crystal, space group, system, functional, remark, result
HfTiS4, C2/m, "sheet, 2 layers", HISS, -, electron affinity 5.43 eV
VAu3, P4/nmm, "(100) surface, 6.2 Å film", DFT-PBEsol, -, density of states within about 0.2 eV of the Fermi level 0.680 states/eV per atom
zirconium tantalum carbide (ZrTaC), -, "slab model of the (110) surface, ~9 Å thick, indexed on the ordered crystal's axes", DFT-PBEsol, -, work function 3.04 eV
Cl5Cs2IrO, Cmcm, "substitutional F on the O site (FO), 1 of 4 replaced", GW (G₀W₀@r2SCAN), doubtful, computed widest gap near the Fermi level 2.286 eV